DFT results

cubic Rh3HfB (Pm-3m), r2SCAN structure by LAK (remark: its Fermi surface is small, so slight doping could change this greatly; it has a gap, or nearly one, in some functional, so may be no metal) => ρ₀λ product (constant mean free path approximation) 735 ×10⁻¹⁶ Ω m²
orthorhombic PtZrSi (Pnma), r2SCAN structure, axes b < a < c by DFT-PBEsol => ρ₀λ product along a (constant mean free path approximation) 150 ×10⁻¹⁶ Ω m², resistivity–mean free path product for transport along b, constant-λ approximation 93.7 ×10⁻¹⁶ Ω m², resistivity–mean free path product for transport along c, constant-λ approximation 130 ×10⁻¹⁶ Ω m², resistivity-mean free path product ρλ in the constant-λ approximation (from the orientationally averaged conductivity) 120 ×10⁻¹⁶ Ω m²
cubic InAuLi2 (F-43m) by DFT-PBEsol (remark: not checked against measurements) => ρ₀λ product (constant mean free path approximation) 9.69 ×10⁻¹⁶ Ω m²
Y3Ge5 (Fdd2), r2SCAN structure, axes a < c < b by DFT-r2SCAN => ρ₀λ product along a (constant mean free path approximation) 36.9 ×10⁻¹⁶ Ω m², resistivity–mean free path product for transport along b, constant-λ approximation 19.3 ×10⁻¹⁶ Ω m², resistivity–mean free path product for transport along c, constant-λ approximation 60.5 ×10⁻¹⁶ Ω m², resistivity-mean free path product ρλ in the constant-λ approximation (from the orientationally averaged conductivity) 31.4 ×10⁻¹⁶ Ω m²
tetragonal IrZr2 (I4/mcm), r2SCAN structure by r2SCAN with spin–orbit coupling (remark: the lattice has imaginary phonons at 295 K in one or more functionals) => ρ₀λ product along a (constant mean free path approximation) 15.7 ×10⁻¹⁶ Ω m², resistivity–mean free path product for transport along c, constant-λ approximation 14.5 ×10⁻¹⁶ Ω m², resistivity-mean free path product ρλ in the constant-λ approximation (from the orientationally averaged conductivity) 15.3 ×10⁻¹⁶ Ω m²
YNiAl (P-62m), r2SCAN structure by DFT-HSE06 => ρ₀λ product along a (constant mean free path approximation) 16.9 ×10⁻¹⁶ Ω m², resistivity–mean free path product for transport along c, constant-λ approximation 7.89 ×10⁻¹⁶ Ω m², resistivity-mean free path product ρλ in the constant-λ approximation (from the orientationally averaged conductivity) 12.2 ×10⁻¹⁶ Ω m²
CsCl-type RuHf, r2SCAN structure by r2SCAN with spin–orbit coupling => ρ₀λ product (constant mean free path approximation) 23.9 ×10⁻¹⁶ Ω m²
Ni3Mg2Si Laves phase, r2SCAN structure by DFT-HSE06 => ρ₀λ product along a (constant mean free path approximation) 29.0 ×10⁻¹⁶ Ω m², resistivity–mean free path product for transport along c, constant-λ approximation 8.79 ×10⁻¹⁶ Ω m², resistivity-mean free path product ρλ in the constant-λ approximation (from the orientationally averaged conductivity) 16.4 ×10⁻¹⁶ Ω m²
LaRh2Si2 (I4/mmm), r2SCAN structure by DFT-r2SCAN => ρ₀λ product along a (constant mean free path approximation) 19.9 ×10⁻¹⁶ Ω m², resistivity–mean free path product for transport along c, constant-λ approximation 11.1 ×10⁻¹⁶ Ω m², resistivity-mean free path product ρλ in the constant-λ approximation (from the orientationally averaged conductivity) 15.8 ×10⁻¹⁶ Ω m²
C14 Laves phase Re2Y, r2SCAN structure by DFT-r2SCAN => ρ₀λ product along a (constant mean free path approximation) 15.4 ×10⁻¹⁶ Ω m², resistivity–mean free path product for transport along c, constant-λ approximation 10.6 ×10⁻¹⁶ Ω m², resistivity-mean free path product ρλ in the constant-λ approximation (from the orientationally averaged conductivity) 13.4 ×10⁻¹⁶ Ω m²
tetragonal Cu6BaAs2 (P4/mmm), r2SCAN structure by LAK => ρ₀λ product along a (constant mean free path approximation) 16.0 ×10⁻¹⁶ Ω m², resistivity–mean free path product for transport along c, constant-λ approximation 24.8 ×10⁻¹⁶ Ω m², resistivity-mean free path product ρλ in the constant-λ approximation (from the orientationally averaged conductivity) 18.1 ×10⁻¹⁶ Ω m²
cubic Al2Ta3C (P4132), r2SCAN structure by DFT-r2SCAN => ρ₀λ product (constant mean free path approximation) 33.9 ×10⁻¹⁶ Ω m²
cubic InPt4La (F-43m), r2SCAN structure by DFT-PBEsol => ρ₀λ product (constant mean free path approximation) 19.0 ×10⁻¹⁶ Ω m²
cubic Pt3NaO4 (Pm-3n), r2SCAN structure by DFT-r2SCAN => ρ₀λ product (constant mean free path approximation) 22.7 ×10⁻¹⁶ Ω m²
monoclinic Cd2Ba3Sb4 (C2/m), r2SCAN structure, axes b < c < a by DFT-PBEsol (remark: without dispersion, so weakly bound layers or chains may lie too far apart) => resistivity-mean free path product ρλ in the constant-λ approximation (from the orientationally averaged conductivity) 127 ×10⁻¹⁶ Ω m²
CsCl-type RhY, r2SCAN structure by r2SCAN with spin–orbit coupling => ρ₀λ product (constant mean free path approximation) 15.3 ×10⁻¹⁶ Ω m²